Computed values

Compound, Symmetry, Case, Method, Remark, Transition level above valence band (+1/0) [eV], Transition level below conduction band (+1/0) [eV]
MgSe2Zn, P-4m2, "substitutional vanadium impurity at the magnesium site, ordered phase of the alloy", r2SCAN+rVV10 with HSE06 band edges, less sure for a partly filled d or f shell; the host's gap may be too narrow; this method missed its lab check, 1.79, 1.15